When the (001) surface of TbNi2In (#51) (spin polarization neglected) is calculated with r²SCAN, the E_surf is 0.9 J/m^2. We ran r²SCAN on the (001) surface of Cr3Ir7 (#12) and found that its E_surf is 3.1 J/m^2.